Within vdW-DF-cx, SnTaS2 (R-3m) is found to have a magnetic moment of 0.00 μB per atom.
LuZr3S6 (C2/m) (wavelength: 633, thickness: 200) was studied in DFT-PBEsol, where its least plasma energy over polarisations equals 3.15 eV, its ratio of the second-greatest to the greatest of the three principal plasma energies equals 0.97, its reflectance at 633 nm equals 26 %, its plasmonic quality −ε1/ε2 at 633 nm equals 0.00, its lightness L* equals 57 and its redness a* equals 2.